First-principles data

[GGA-PBEsol] MgGeN2 (No. 160), +1.5% biaxial (0001) strain at constant perpendicular cell length (remark: doubtful): shortest Ge–neighbor distance in the first coordination shell = 1.766 Å, largest Ge–ligand distance in the first coordination shell = 1.766 Å